DFT results

- ZnTa2O6 (zinc tantalate) (space group No. 44), (100) surface, 8.4 Å film: r2SCAN+rVV10 ionization potential (IP) 7.24 eV
- ordered CdS0.2Se0.8 (space group No. 82), (100) surface, 14.3 Å film: r²SCAN ionization potential (IP) 5.83 eV
- Cs2HgF4 (space group No. 139), (001) surface, 14.2 Å film: WC ionization potential (IP) 4.84 eV
- Sc2CS (space group No. 194), (11-20) surface, 8.5 Å film: GGA-PBEsol ionization potential (IP) 4.00 eV
- Cs2NaScH6, (110)-oriented film, about 9 Å thick, with Br for the outermost H: r²SCAN ionization potential (IP) 4.89 eV
- ordered Cd0.25Hg0.5Zn0.25S (space group No. 121), (100) surface, 14.3 Å film: HISS+SOC ionization potential (IP) 7.37 eV
- ordered Al0.5Ga0.5N (space group No. 156), (11-20) surface, 6.3 Å film: rSCAN ionization potential (IP) 6.10 eV
- CdZn4S3Te2 (space group Imm2), (100) surface, 8.1 Å film: HSE ionization potential (IP) 5.82 eV
- K3OBr (space group No. 127), (100) surface, 10.9 Å film: r²SCAN ionization potential (IP) 1.57 eV
- In4GaAs5 (space group I-4), (100) surface, 19.0 Å film: r²SCAN ionization potential (IP) 4.78 eV
- ZrSnS4 (space group No. 74), (110) surface, 10.3 Å film: r²SCAN ionization potential (IP) 6.44 eV
- Cs2LiFeCl6, (110)-oriented film, about 14 Å thick, with Br for the outermost Cl: GGA-PBEsol ionization potential (IP) 5.75 eV